Calculated properties

According to PBE0-D3(BJ), the gas-phase reaction HfBr4 + NH3 → HfBr3(NH2) + HBr (remark: not checked against measurements) has a reaction entropy at 298 K and 1 bar of 29 J/(mol K).
At the LAK with a full core hole on r2SCAN geometries level, an O atom (neighbours Ga at 1.83 Å (which has 4 O), Ga at 1.92 Å (5 O), Zn at 1.93 Å (5 O)) in Ga-Zn-O in the amorphous phase (Ga:Zn at. ratio 1:1) (defect-free, quenched sample 1, 1 eV broadening, energy scale calibrated to ZnO's measured peak) (remark: not checked against measurements; a learned potential made the glass) shows a peak cross-section of the O K-edge absorption (1st of 3 peaks) of 1.11 Mb, a peak cross-section of the O K-edge absorption (2nd of 3 peaks) of 0.65 Mb and a peak cross-section of the O K-edge absorption (3rd of 3 peaks) of 0.47 Mb.
At the r2SCAN level, interstitial Mg in TiSi2 (Cmcm) (remark: not checked against measurements; it pushes an atom of Si off its site) shows a solution energy (against bulk Mg) of 4.82 eV.
According to RPBE, S diffusion along the Σ27 (115)[1-10] symmetric tilt grain boundary in fcc Cu (remark: the same calculation in r2SCAN missed its lab check) has an activation energy including any defect formation (along [1-10]) of 0.61 eV, an activation energy including any defect formation (along [55-2]) of 0.96 eV, an activation energy in the easiest direction minus the bulk's of -0.67 eV and an activation energy in the easiest direction minus the bulk's, plus the segregation energy of -0.94 eV.